Calculated properties

| Compound | System | Theory | Remark | Result |
|---|---|---|---|---|
| single Nb adatom on a free-standing pristine GaS monolayer | where it lands, in a periodic sheet of 64 atoms | r2SCAN+rVV10 | - | top filled electronic level, measured from the vacuum level on the side where the atom sits -3.93 eV; E_LUMO vs. vacuum level on the side with the atom -3.39 eV |
| hydrogen-covered AlN(0001) | reaction NH3(g) + H* → NH2* + H2(g) (exchange with a surface group; the molecule's H atom bonds to the surface group's H atom, and the rest of the molecule stays on the surface) at a surface Al atom, H on three top atoms in four, 1.00 nm² cell | transition-state theory on ωB97M-V//r2SCAN+rVV10 | not checked against measurements | log10 k (s⁻¹) for barrier crossing from the adsorbed state, 1100 °C 8.0; log10 k (s⁻¹) for barrier crossing from the adsorbed state, 1350 °C 8.9; log10 k (s⁻¹) for barrier crossing from the adsorbed state, 1600 °C 9.5 |
| P21/c-phase HfO2 with 12.5% of cation sites Al, 6.25% of cation sites Si and 3.12% of O sites vacant to compensate charge | stress-free, one quasi-random Hf26Al4Si2O62 cell | r2SCAN | not checked against measurements | average high-frequency dielectric constant ε∞ 4.24 |
| interstitial H in amorphous Ga-Zn-O with an Ga/Zn atomic ratio of 2/1 | 168-atom sample no. 3, Fermi level at the conduction band minimum, against ½H2 | HISS | a learned potential made the glass; the activation energy is too high, to judge by measurements | sum of the lowest formation energy and the long-range migration barrier, charge +1 1.36 eV |
| Ti(OMe)4 adsorbed on α-quartz SiO2(0001) with 9.7 geminal silanols per nm² | coverage 0.70 per nm², intact | r2SCAN+rVV10 | - | length of the shortest adsorbate-to-surface Ti-O bond 2.34 angstrom; length of the shortest O-H···O H-bond, measured from the surface H atom to the acceptor 1.60 angstrom; maximum change in Ti–O bond length upon adsorption 0.077 angstrom; maximum change in C–O bond length upon adsorption 0.013 angstrom |
| Si(100)-(2×1):Cl with one Cl on each dimer atom | etch step (*Ge)2SiCl2 + HCl(g) → (*Ge)SiCl3 + *GeH (HCl breaking the Si-Ge back bond; once the site has reacted with 1 Cl2; Ge in place of two of the site's Si neighbours), 1.18 nm² cell | rev-vdW-DF2//r2SCAN+rVV10 | r2SCAN+rVV10 missed its lab check on barriers; a lower path may exist; includes the strain of a crowded layer | activation energy from the adsorbed state 1.75 eV; ETS relative to the separated reactants 1.60 eV; reverse barrier 1.62 eV; overall barrier (largest rise from any state to a later one) 1.75 eV |
| the reaction C2H5* → CH3CH* + H* on Ni-terminated δ-Ni2Si(100) (axes b < a < c) | - | RPBE//rev-vdW-DF2 | not checked against measurements | ΔE_rxn (species adsorbed separately) 0.39 eV |
| oxidative addition step Ir(acac)(CO)2 (g) + CH3CH2I (g) → Ir(C2H5)(acac)I(CO)2 (g) | acac: acetylacetonate | transition-state theory with Eckart tunneling on ωB97M-V//ωB97X-D3(BJ) | this method missed its lab check on rates; may be far slower at low pressure; backside and radical paths weren't searched | log10 P_rxn (per collision, T = 100 °C, high-pressure limit) -29.6; log10 P_rxn (per collision, T = 200 °C, high-pressure limit) -24.6; log10 P_rxn (per collision, T = 300 °C, high-pressure limit) -21.2; log10 P_rxn (per collision, T = 400 °C, high-pressure limit) -18.9 |